| crystal | system | functional | remark | result |
|---|---|---|---|---|
| C-type yttrium oxide | Cu substitutional on Y (CuY), 6-coordinate Y site, mean Y–O bond length 2.28 Å, spin-only moments 1 μB (charge +1) and 2 μB (charge 0), charge +1 in a higher-lying local minimum | hybrid DFT (HSE06) | may be a broken-symmetry spin state; such energies were too low in their lab check | photon energy of vertical emission on electron capture at charge +1, if radiative 3.93 eV |
| amorphous Ga-Zn mixed oxide with a molar Ga-to-Zn ratio of 1:5 | O atom (bonded to 4 Zn; 3.50 Å from the defect) at an O vacancy (charge +2; the missing O was bonded to 4 Zn; nearest metals Zn at 2.1 Å, Zn at 2.6 Å, Zn at 2.7 Å, Zn at 2.8 Å and Zn at 3.4 Å) | DFT (r2SCAN) | not checked against measurements; a learned potential made the glass; without the cell's charged background, about 0.2 eV higher per unit of positive charge; with the core hole its sign may differ | initial-state contribution to the O 1s binding energy shift from the average over O atoms in the defect-free film 0.21 eV; initial-state O 1s core-level binding energy shift relative to the same atom in the defect-free structure -0.06 eV |